cubic boron nitride, hydrogen at an interstitial site, charge state q = 0, spin S = 1/2
functional: DFT (PBEsol)
remark: from a small supercell, whose images affect the defect strongly
2nd to 4th shortest H–N interatomic distance: 2.04 angstrom
H–N stretching force constant for the 2nd to 4th nearest N atoms: 2.8 eV/Å²